Calculated properties

- interstitial C near the interface of SiO2 on 4H-SiC(1-100), 0.1 Å into the amorphous SiO2 from interface 1, bonded to 1 C + 1 O + 1 Si at charge +2, bonded to 1 C + 3 Si at charge -2: r2SCAN (remark: one site in one model; shallow levels aren't counted; includes a wider rearrangement of the stack) stable charge with the Fermi level at the VBM of 4H-SiC 2 e, stable charge with the Fermi level at the CBM of 4H-SiC -1 e